Computed values

We ran PBE0-D3(BJ)/SMD//B3LYP-D4 on the aqueous cleavage of the Si-O bond of SiH2(OH)-OSiH3 (a cluster model of hydrogen silsesquioxane) by water (helped by H3PO4) (3 further explicit waters, etchant at 1 mol/L, an alternative to the lowest path found, direct path with no adduct) (remark: this method missed its lab check) and found that its maximum Gibbs energy rise from the reactants or any minimum to a later transition state at 25 °C is 74.4 kJ/mol.
When the aqueous cleavage of the Si-C bond of Si(OH)3-CH2OH (a cluster model of a low-k film, as made or after a plasma) by acid hydrolysis with H3O⁺ (3 further explicit waters, etchant at 1 mol/L, dissociative path) is calculated with DLPNO-CCSD(T)/CBS//B3LYP-D4 plus ωB97M-V/SMD solvation (remark: this method missed its lab check; probably too high, as the hydronium must stay beside the bond), the maximum Gibbs energy rise from the reactants or any minimum to a later transition state at 25 °C is 196.3 kJ/mol and the log₁₀(k_TST/s⁻¹) per bond (25 °C, [etchant] = 1 M) is -21.6.
When OH⁻-mediated Si–O bond scission in the SiO₂ model cluster Si(OH)₃-OSi(OH)₃ in water (3 additional explicit water molecules, 1 M etchant, associative mechanism) is calculated with r2SCAN-D4/SMD//B3LYP-D4 (remark: this method missed its lab check), the maximum Gibbs energy rise from the reactants or any minimum to a later transition state at 25 °C is 50.8 kJ/mol and the log₁₀(k_TST/s⁻¹) per bond (25 °C, [etchant] = 1 M) is 3.9.
We ran r2SCAN-D4/SMD//B3LYP-D4 on F⁻-mediated splitting of Ga(OH)F(H₂O)-OGa(OH)₂(H₂O) (Ga₂O₃ model cluster) at its Ga–O bond under aqueous conditions (extra explicit waters: 3, etchant: 1 M, path: new group binds to the metal first) (remark: this method missed its lab check; the metal has fewer neighbors than in many solids, so may react far more easily than its film; the metal may hold too few waters; ωB97M-V's barriers on metals are below measured ones; forms with a further bridge, which can be much lower, were left out) and found that its maximum Gibbs energy rise from the reactants or any minimum to a later transition state at 25 °C is 23.8 kJ/mol and its log₁₀(k_TST/s⁻¹) per bond (25 °C, [etchant] = 1 M) is 8.6.
We ran PBE0-D3(BJ)/SMD//B3LYP-D4 on Si-N bond breaking by acid hydrolysis (H₃O⁺ in water, Si3N4 cluster model Si(NH₂)₂F-NH₂) (3 additional explicit water molecules, 1 M etchant, associative mechanism) (remark: this method missed its lab check; ωB97M-V's Si-N barriers are far below those from measured etch rates) and found that its effective activation Gibbs energy at 25 °C (maximum rise above the lowest preceding minimum, reactants and off-path minima included) is 45.8 kJ/mol and its log₁₀(k_TST/s⁻¹) per bond (25 °C, [etchant] = 1 M) is 4.8.
When H₃PO₄-induced splitting of Si(OH)₃-NHBH₂ (SiBN model cluster) at its Si–N bond under aqueous conditions (with 3 extra water molecules treated explicitly, 1 mol L⁻¹ etchant, direct pathway involving no adduct) is calculated with LC-ωPBE-D3(BJ)/SMD//B3LYP-D4 (remark: this method missed its lab check; ωB97M-V's Si-N barriers are far below those from measured etch rates), the maximum Gibbs energy rise from the reactants or any minimum to a later transition state at 25 °C is 102.7 kJ/mol and the log₁₀(k_TST/s⁻¹) per bond (25 °C, [etchant] = 1 M) is -5.2.
When H₂SO₄-induced splitting of SiF₃-OSiH₃ (SiO₂ model cluster) at its Si–O bond under aqueous conditions (microsolvated by 3 additional H2O, c(preassociated etchant) = 1 mol/L, competing associative path, not the lowest path found) is calculated with PBE0-D3(BJ)/SMD//B3LYP-D4 (remark: this method missed its lab check), the maximum Gibbs energy rise from the reactants or any minimum to a later transition state at 25 °C is 76.4 kJ/mol.
We ran ωB97M-V/SMD//B3LYP-D4 on Ge–Si hydrolysis (cluster: GeHF₂-SiH₃, model for: SiGe, reagent and solvent: water) (neat H₂O, 3 added explicit H₂O, associative route other than the lowest-lying one located) (remark: this method missed its lab check; rough, as a constrained structure stands in for a saddle; ωB97M-V's barriers for Ge and SiGe are far above those from measured etch rates) and found that its maximum Gibbs energy rise from the reactants or any minimum to a later transition state at 25 °C is 175.3 kJ/mol.
We ran ωB97M-V/C-PCM//B3LYP-D4 on the aqueous oxidation of the Si-Si bond of Si(SiH3)(CH3)(OH)-SiH3 (a cluster model of silicon with carbon) by peracetic acid (3 further explicit waters, etchant at 1 mol/L, an alternative to the lowest path found, multistep oxidation) (remark: this method missed its lab check) and found that its maximum Gibbs energy rise from the reactants or any minimum to a later transition state at 25 °C is 106.5 kJ/mol.
We ran r2SCAN-D4/SMD//B3LYP-D4 on the aqueous cleavage of the Hf-O bond of Hf(OH)3-OTi(OH)3 (a cluster model of doped or mixed HfO2) by water (neat H₂O, hydrolytic route, 3 added explicit H₂O) (remark: this method missed its lab check; the metal has fewer neighbors than in many solids, so may react far more easily than its film; the metal may hold too few waters; ωB97M-V's barriers on metals are below measured ones; forms with a further bridge, which can be much lower, were left out) and found that its maximum Gibbs energy rise from the reactants or any minimum to a later transition state at 25 °C is 67.3 kJ/mol and its lg(k/s⁻¹) per bond from Eyring theory in pure H2O at 25 °C is 1.0.
We ran DLPNO-CCSD(T)/CBS//B3LYP-D4 plus ωB97M-V/SMD solvation on H₃O⁺-assisted Si–C bond cleavage by HF in the low-k organosilicate cluster model SiF₃-CH₃ in aqueous solution (3 additional explicit water molecules, 1 M preassociated etchant, associative pathway) (remark: this method missed its lab check) and found that its maximum Gibbs energy rise from the reactants or any minimum to a later transition state at 25 °C is 158.2 kJ/mol and its log10 of the reaction rate per bond in 1/s from the Eyring equation at 25 °C with the preassociated etchant complex at 1 M is -14.9.
When hydrolytic cleavage of the Si–O bond in a SiF₃-OGe(OH)₃ cluster representing the oxide of SiGe in water (microsolvated by 3 additional waters, in pure water, associative channel) is calculated with PBE0-D3(BJ)/SMD//B3LYP-D4 (remark: this method missed its lab check), the maximum Gibbs energy rise from the reactants or any minimum to a later transition state at 25 °C is 27.6 kJ/mol and the lg(k/s⁻¹) per bond from Eyring theory in pure H2O at 25 °C is 8.0.